DFT results

formula, space group, case, method, volume [Å³/atom]
silver indium sulfide (Ag3InS2), "Ibam, orthorhombic", -, DFT-PBEsol, 24.3
WSiGe, "P3_212, trigonal", uniaxial [0001] strain of -0.75%, MACE-MPA-0 (machine-learned potential), 14.1
tin zinc selenide (SnZnSe2), "P-6m2, hexagonal", -, rev-vdW-DF2, 31.1
ordered In0.5Ga0.5S0.25Se0.75, "P3m1, trigonal", "biaxial ε∥ = +2.4%, (0001) plane", PBE+D3(BJ), 27.0
ordered PtSe1.5Te0.5, "P3m1, trigonal", "biaxial ε∥ = -1.6%, (0001) plane", rev-vdW-DF2, 21.6
Pb3ZrNb2O9, Cm, -, DFT-PBEsol, 13.6
lithium manganese arsenide (LiMnAs), "P4/nmm, tetragonal", uniaxial [110] strain of +1%, PET-OMat-S (machine-learned potential), 15.0
barium palladium phosphide (BaPd2P2), "P4/mmm, tetragonal", -, DFT-PBEsol, 19.9